When a neutral S vacancy (next to 1 Ti and 2 Zr) in a sheet of TiZr2S6 (simulation box of 27 atoms) is calculated with r2SCAN meta-GGA, the work function is 5.3 eV.
We ran r2SCAN meta-GGA on InAgCa2 [Fm-3m, no. 225] and found that its ΔEf is -0.4 eV atom⁻¹.
We ran r2SCAN meta-GGA on a neutral Bi interstitial in BaRhBiO6 [P312] (27-atom cell, from the pure elements) and found that its E_form is -1.9 eV.
When Ni2Pt2CoSi4(11-20) [P3m1, no. 156] (3.9-Å-thick slab) is calculated with HSE06 hybrid DFT, the theoretical electronic band gap is 0.0 eV.
When SnPb3Se4 [I4/mmm, no. 139] is calculated with r2SCAN meta-GGA, the theoretical HOMO-LUMO energy gap ΔEHL is 0.075 eV.
We ran HSE06 hybrid DFT on Hg2ZnCdSe3Te [Cm, no. 8] and found that its electron band mass is 0.06 mₑ.
When the (100) surface of Cs2CuMnCl6 [I4/mmm] (14.4 Å film) is calculated with r2SCAN+rVV10, the magnetic moment is 0.4 μB/atom.
When a W atom occupying a Mo lattice site (next to 7 Mo, 6 Nb and 1 V) in Mo3VNb [C2/c, no. 15] (1 out of 18) is calculated with DFT (PBEsol), the electronic density of states near the Fermi level (within about 0.4 eV) is 0.607 states/eV per atom.
When AcAt3(0001) [P6_3/m, no. 176] (7.4-Å-thick slab) is calculated with HSE06 hybrid DFT, the theoretical smallest direct gap is 2.979 eV.
When the (010) surface of BaC2 [C2/c] (4.7 Å film) is calculated with DFT (PBEsol), the VBM depth below vacuum is 4.2 eV.
When a Se atom occupying a C lattice site (site 1 of 7) in 21R-silicon carbide (dopant: Se, 3.57%) is calculated with DD-PBE0, the theoretical maximum bandgap in the neighbourhood of the Fermi energy is 0.781 eV and the theoretical HOMO-LUMO energy gap ΔEHL is 0.781 eV. In experiments on undoped SiC (21R, R3m), the band gap is 2.86 eV (exciton energy gap, at 4.2 or 6 K).
When SnLaO [P4/nmm, no. 129] is calculated with HSEsol, the theoretical electronic band gap is 0.0 eV.